Calculations on a (100)-oriented surface of TaHfC2 [I41/amd] with DFT-r2SCAN yield an electron work function of 3.28 eV.
Calculations on RuPb14KO16 [P4mm] with r2SCAN+rVV10 yield an E_form of -1.23 eV/atom.
Calculations on Au4Nb2Ta7C6 [P2/m] with DFT-r2SCAN yield a V/N of 13.9 A^3/atom.
Calculations on ordered CaGe0.25Si0.75 [Pmm2] with DFT-r2SCAN yield a V/N of 23.9 A^3/atom.